{"compound": "ScRhAu2", "space_group": "P4/mmm", "method": "DFT (PBEsol)", "bulk resistivity × MFP, c direction [10⁻¹⁶ Ω m²]": 55.86}
{"compound": "Ta5Mo", "space_group": "Cmmm", "method": "DFT (PBEsol)", "density of states within about 0.2 eV of the Fermi energy [states/eV per atom]": 1.122, "isotropic shear modulus μ (Hill approximation) [GPa]": 67.83, "VRH Young's modulus [GPa]": 184.4, "direction-averaged Drude plasma frequency [eV]": 7.071, "mean ρ_0 × λ over crystal directions [10⁻¹⁶ Ω m²]": 5.823, "VRH Poisson's ratio": 0.359}
{"compound": "CaLa2VO6", "space_group": "R-3", "method": "HSE06 hybrid DFT", "ρ [g/cm^3]": 5.831, "mean NN distance [Å]": 2.054, "a-axis length [Å]": 5.828, "lattice parameter c [Å]": 13.50, "avg. NN distance at the Ca site (6 neighbors) [Å]": 2.272}
{"compound": "CaCl2 (calcium dichloride)", "space_group": "R-3m", "method": "PET-MAD-S 1.6+D3(BJ) (machine-learned potential)", "maximum phonon frequency at Γ (simulation cell) [cm^-1]": 303.3}